{"formula": "Ba4NiP2", "sg": "I-42d", "case": "(112) surface, no spin", "xc": "r²SCAN", "E_surf [J m⁻²]": 0.52}
{"formula": "O5Rb3Re", "sg": "P-42_1m, tetragonal", "case": "(101) surface", "xc": "r²SCAN", "remark": "perhaps lowered by a distortion", "E_surf [J m⁻²]": 0.30}
{"formula": "Bi2Mg3", "sg": "Ia-3, cubic", "case": "(321) surface", "xc": "r²SCAN", "remark": "perhaps lowered by a distortion", "E_surf [J m⁻²]": 0.50}
{"formula": "K2PdPoSe", "sg": "Imm2, orthorhombic", "case": "(010) surface", "xc": "r2SCAN+rVV10", "E_surf [J m⁻²]": 0.40}
{"formula": "Ag2Au3Rb", "sg": "Cmmm, orthorhombic", "case": "(221) surface", "xc": "r²SCAN", "E_surf [J m⁻²]": 0.65}
{"formula": "Hg3SnO2F6", "sg": "R-3m", "case": "(0001) surface", "xc": "r²SCAN", "E_surf [J m⁻²]": 0.12}
{"formula": "Bi4CuIr3Rh4Se8SnTe3", "sg": "R3, rhombohedral", "case": "(01-12) surface", "xc": "r2SCAN+rVV10", "remark": "may be polar", "E_surf [J m⁻²]": 1.08}
{"formula": "Ca2Cu3Li2Zn12", "sg": "R-3m, rhombohedral", "case": "(10-11) surface", "xc": "r²SCAN", "E_surf [J m⁻²]": 1.11}
{"formula": "Al2NiPtSi2", "sg": "P-4m2, tetragonal", "case": "(100) surface, no spin", "xc": "r²SCAN", "E_surf [J m⁻²]": 1.65}
{"formula": "RbLiHgTe2", "sg": "Pnma", "case": "(001) surface", "xc": "r2SCAN+rVV10", "E_surf [J m⁻²]": 0.30}
{"formula": "CNSY3", "sg": "P3m1, trigonal", "case": "(01-12) surface", "xc": "r²SCAN", "E_surf [J m⁻²]": 0.94}
{"formula": "AsRhTe", "sg": "P2_13, cubic", "case": "(201) surface", "xc": "r²SCAN", "E_surf [J m⁻²]": 1.17}
{"formula": "V3W", "sg": "Pm-3n", "case": "(321) surface", "xc": "r²SCAN", "E_surf [J m⁻²]": 2.94}
{"formula": "HfO8Ti3", "sg": "Cm, monoclinic", "case": "(110) surface", "xc": "r2SCAN+rVV10", "E_surf [J m⁻²]": 0.96}
{"formula": "B8ScV3", "sg": "P6/mmm, hexagonal", "case": "(10-13) surface", "xc": "r²SCAN", "E_surf [J m⁻²]": 2.98}
{"formula": "LiN3Ti2", "sg": "C2/m, monoclinic", "case": "(10-1) surface", "xc": "r²SCAN", "E_surf [J m⁻²]": 1.14}
{"formula": "Ag4HPt", "sg": "R-3m, rhombohedral", "case": "(0001) surface", "xc": "r2SCAN+D4", "E_surf [J m⁻²]": 0.22}
{"formula": "GaLiMg", "sg": "Pnma, orthorhombic", "case": "(201) surface", "xc": "r²SCAN", "E_surf [J m⁻²]": 0.68}
{"formula": "Al2C2Sc", "sg": "P-3m1, trigonal", "case": "(01-13) surface", "xc": "r2SCAN+D4", "E_surf [J m⁻²]": 1.42}
{"formula": "Ga2GeN4Zn", "sg": "Pmn2_1, orthorhombic", "case": "(120) surface", "xc": "r²SCAN", "E_surf [J m⁻²]": 1.84}
{"formula": "AuCu2Se4V", "sg": "P3_1, trigonal", "case": "(10-11) surface", "xc": "r²SCAN", "E_surf [J m⁻²]": 0.44}
{"formula": "Ga3LiP4Sn", "sg": "R3m, rhombohedral", "case": "(11-20) surface", "xc": "r2SCAN+rVV10", "E_surf [J m⁻²]": 0.94}
{"formula": "Ba8Hf7O24Pt", "sg": "P-3m1, trigonal", "case": "(10-10) surface", "xc": "r²SCAN", "E_surf [J m⁻²]": 1.32}
{"formula": "K2O6PbU", "sg": "Fm-3m, cubic", "case": "(110) surface", "xc": "r²SCAN", "E_surf [J m⁻²]": 0.93}
{"formula": "Sc4Zr5", "sg": "R-3m, rhombohedral", "case": "(10-14) surface", "xc": "r²SCAN", "E_surf [J m⁻²]": 1.53}
{"formula": "Al2HgSb4Si", "sg": "I-4, tetragonal", "case": "(001) surface", "xc": "r²SCAN", "remark": "may be polar", "E_surf [J m⁻²]": 0.59}
{"formula": "BiO19Ta7", "sg": "P-6c2, hexagonal", "case": "(10-11) surface", "xc": "r²SCAN", "E_surf [J m⁻²]": 1.22}
{"formula": "Ag2Cd3I18Mg5", "sg": "C2, monoclinic", "case": "(201) surface", "xc": "r2SCAN+rVV10", "remark": "perhaps lowered by a distortion", "E_surf [J m⁻²]": 0.20}
{"formula": "B2IrTa2", "sg": "P4/mbm, tetragonal", "case": "(201) surface", "xc": "r²SCAN", "E_surf [J m⁻²]": 2.77}
{"formula": "GeRh3Sn2", "sg": "P-62m, hexagonal", "case": "(20-21) surface", "xc": "r²SCAN", "E_surf [J m⁻²]": 1.45}
{"formula": "O9Pb3Sb4", "sg": "R3, rhombohedral", "case": "(11-20) surface", "xc": "r²SCAN", "E_surf [J m⁻²]": 0.39}
{"formula": "Ti3GeO8", "sg": "P-4m2", "case": "(101) surface", "xc": "r2SCAN+rVV10", "E_surf [J m⁻²]": 1.01}